DFT results

| compound | space group | method | wavenumber of the lowest-lying q = 0 optical phonon computed with an ML potential (negative for an unstable mode) [cm⁻¹] | maximum phonon frequency at Γ from a machine-learned interatomic potential (no NAC) [cm⁻¹] | MLIP-predicted frequency of the softest cell-doubling mode (negative for an unstable mode) [cm⁻¹] | largest imaginary phonon frequency from a machine-learning potential (given as negative, 0 if none) [cm⁻¹] | maximum phonon frequency (machine-learning potential) [cm⁻¹] |
|---|---|---|---|---|---|---|---|
| Ga5InN4 | P3m1 | PET-MAD, harmonic, on a structure that the potential relaxed and DFT didn't | -17 | 711 | -64 | -66 | 719 |